irarsite (IrAsS) (space group P213, No. 198) / r2SCAN, static, by perturbation theory / static Kurtz–Perry effective NLO coefficient d_KP: 2.16 pm/V / maximum static SHG coefficient for parallel polarizations: 2.95 pm/V
MgAlSbTe (space group Pmn21) / r2SCAN, static, by perturbation theory / static Kurtz–Perry effective NLO coefficient d_KP: 27.67 pm/V / maximum static SHG coefficient for parallel polarizations: 41.03 pm/V
SrBe3O4 (space group P-62c) / r2SCAN, static, by perturbation theory / static Kurtz–Perry effective NLO coefficient d_KP: 0.55 pm/V / maximum static SHG coefficient for parallel polarizations: 0.79 pm/V
tetragonal MoNa4O5 (space group I4, No. 79) / r2SCAN, static, by perturbation theory / static Kurtz–Perry effective NLO coefficient d_KP: 1.01 pm/V / maximum static SHG coefficient for parallel polarizations: 2.38 pm/V
tetragonal LiBH4 (space group I-4, No. 82) / r2SCAN, static, by perturbation theory / static Kurtz–Perry effective NLO coefficient d_KP: 0.24 pm/V / maximum static SHG coefficient for parallel polarizations: 0.33 pm/V
monoclinic BaSbS2F (space group P21, No. 4) / r2SCAN, static, by perturbation theory / static Kurtz–Perry effective NLO coefficient d_KP: 18.16 pm/V / maximum static SHG coefficient for parallel polarizations: 39.79 pm/V
monoclinic CsAsF4 (space group Cc, No. 9) / r2SCAN, static, by perturbation theory / static Kurtz–Perry effective NLO coefficient d_KP: 1.08 pm/V / maximum static SHG coefficient for parallel polarizations: 1.66 pm/V
trigonal TlCsO (space group P3m1, No. 156) / r2SCAN, static, by perturbation theory / static Kurtz–Perry effective NLO coefficient d_KP: 8.33 pm/V / maximum static SHG coefficient for parallel polarizations: 12.45 pm/V